Q: What does ωB97M-V//ωB97X-D3(BJ) give for gas-phase FeO(OH) fragmentation yielding FeO and OH (remark: not checked against measurements; unsure, as CCSD(T) disagrees; the double hybrid and the other functionals disagree; a ground state's spin is unsure)?
A: The dissociation energy at 0 K is 3.77 eV.

Q: What does PBE0-D3(BJ)//ωB97X-D3(BJ) give for the gas-phase dissociation Ge(O)Me2 → GeMe2 + O (remark: not checked against measurements; a structure keeps a stray imaginary mode)?
A: The dissociation energy at 0 K is 4.68 eV.

Q: What does B2GP-PLYP-D3(BJ)//ωB97X-D3(BJ) give for the gas-phase dissociation Ru(allyl)Br(CO) → RuBr(CO) + allyl (remark: not checked against measurements; a ground state's spin is unsure)?
A: The dissociation energy at 0 K is 3.70 eV.

Q: What does B2GP-PLYP-D3(BJ)//ωB97X-D3(BJ) give for the SiHFI + Br channel of gas-phase SiHFBrI dissociation (remark: not checked against measurements)?
A: The dissociation energy at 0 K is 3.94 eV.

Task: estimate the ωB97M-V//ωB97X-D3(BJ) result for the gas-phase dissociation TaCl4(NMe2) → TaCl3(NMe2) + Cl (remark: not checked against measurements).
Answer: dissociation energy at 0 K 3.71 eV

Task: estimate the r2SCAN-D4//ωB97X-D3(BJ) result for the gas-phase dissociation HfI(NMe2)3 → Hf(NMe2)3 + I (remark: not checked against measurements).
Answer: dissociation energy at 0 K 4.24 eV

Q: What does ωB97M-V//ωB97X-D3(BJ) give for the gas-phase dissociation Htfac → tfac + H (parent molecule: trifluoroacetylacetone (enol), tfac: the neutral radical of the trifluoroacetylacetonato ligand) (remark: not checked against measurements)?
A: The dissociation energy at 0 K is 4.06 eV.

Task: estimate the CCSD(T)//ωB97X-D3(BJ) result for the gas-phase dissociation thiophene → C4H3S (SMILES [c]1ccsc1) + H (remark: not checked against measurements).
Answer: dissociation energy at 0 K 4.93 eV

Task: estimate the CCSD(T)//ωB97X-D3(BJ) result for the gas-phase dissociation TeOF3 → TeOF2 + F (remark: not checked against measurements).
Answer: dissociation energy at 0 K 1.78 eV

Q: What does B2GP-PLYP-D3(BJ)//ωB97X-D3(BJ) give for the gas-phase dissociation GaMe3(NCMe) → GaMe3 + MeCN (NCMe: acetonitrile) (remark: not checked against measurements)?
A: The dissociation energy at 0 K is 0.48 eV.

Task: estimate the ωB97M-V//ωB97X-D3(BJ) result for the gas-phase dissociation Ni(CO)2(py) → Ni(CO)2 + pyridine (py: pyridine) (remark: not checked against measurements).
Answer: dissociation energy at 0 K 1.00 eV

Q: What does ωB97M-V//ωB97X-D3(BJ) give for the gas-phase dissociation ZrCl3(OEt) → ZrCl3 + OEt (remark: not checked against measurements; a structure keeps a stray imaginary mode)?
A: The dissociation energy at 0 K is 4.94 eV.

Q: What does CCSD(T)//ωB97X-D3(BJ) give for the gas-phase dissociation ZrF(OH) → Zr(OH) + F (remark: not checked against measurements; a ground state's spin is unsure)?
A: The dissociation energy at 0 K is 6.53 eV.

Q: What does CCSD(T)//ωB97X-D3(BJ) give for gas-phase HCNH fragmentation yielding NH and CH (parent molecule: iminomethyl radical) (remark: not checked against measurements)?
A: The dissociation energy at 0 K is 6.89 eV.

Task: estimate the PBE0-D3(BJ)//ωB97X-D3(BJ) result for the gas-phase dissociation BMe2(SiCl3) → BMe(SiCl3) + CH3 (remark: not checked against measurements).
Answer: dissociation energy at 0 K 4.26 eV

Task: estimate the B2GP-PLYP-D3(BJ)//ωB97X-D3(BJ) result for the gas-phase dissociation MeNO2 → NO2 + CH3 (parent molecule: nitromethane) (remark: not checked against measurements).
Answer: dissociation energy at 0 K 2.42 eV